- La₂PdAl₃ (P6₃/mmc, #194): r2SCAN meta-GGA Fermi-level DOS projected onto La 5d orbitals (per eV per La atom) 0.86, Fermi-level DOS projected onto La 4f orbitals (per eV per La atom) 0.082, Fermi-level DOS projected onto Pd 4d orbitals (per eV per Pd atom) 0.22, Fermi-level DOS projected onto Al 3p orbitals (per eV per Al atom) 0.30
- Y6PTe5 (C2/m): r2SCAN+rVV10 interband part of Im ε(ω) at a photon energy of 3 eV 3.2, interband part of Im ε(ω) at a photon energy of 5 eV 10
- LiNiPaS₃ (P2₁/m, #11): r2SCAN meta-GGA average QTAIM atomic volume of Li 3.6 Å3, average QTAIM atomic volume of Ni 11.4 Å3, average QTAIM atomic volume of Pa 18.9 Å3, average QTAIM atomic volume of S 25.0 Å3
- Ga₂PoSe₄ (I4/m, #87): r2SCAN+rVV10 electron effective mass for density of states calculations 0.71 mₑ, Nc at room temperature 1.5e+19 cm^-3, energy offset of the second conduction band from the first 0.65 eV, hole effective mass mh* 0.82 mₑ, density-of-states mass md* for holes 1.3 mₑ, Nv at room temperature 3.6e+19 cm^-3
- Tl₂CdCl₄ (Pbam, #55): r2SCAN+rVV10 shifted to the HSE06 gap n∞ 2.02, high-frequency dielectric constant 4.08, real part of the complex refractive index at 589 nm 2.09, long-wavelength refractive-index anisotropy 0.042, optical anisotropy Δn (589 nm) 0.047, Abbe number Vd 21
- TiCrAg (P4/nmm): r2SCAN meta-GGA bare Drude plasma energy 2.53 eV, smallest principal Drude plasma energy ħω_p 1.38 eV, lowest plasmon frequency 10.24 eV, Q_LSP (−ε′/ε″) at 633 nm 0.12, solar energy absorption of an opaque layer 40 %, luminous transmittance T_lum for a 10 nm thin film 19 %
- ErMgInS₄ (Imma, #74): r2SCAN meta-GGA CBM effective mass 0.22 mₑ
- NH₄Cu(HSeO₃)₂Cl (Pnma, #62): r2SCAN+U electric field gradient (EFG) Vzz at nitrogen nuclei 0.43 ×10²¹ V/m², EFG asymmetry parameter η at the N site 0.95, magnitude of the N quadrupole coupling constant 0.210 MHz, frequency of the uppermost N NQR line 0.208 MHz, electric field gradient (EFG) Vzz at copper nuclei -13.5 ×10²¹ V/m², EFG asymmetry parameter η at the Cu site 0.02